* orthorhombic copper iron cobalt germanide (CuFeCoGe₂) in Pmma: PBEsol volume 12.4 Å³ per atom
* MgBeSe2 in I-42d, (110) surface, 10.0 Å film: PBEsol electron affinity 3.31 eV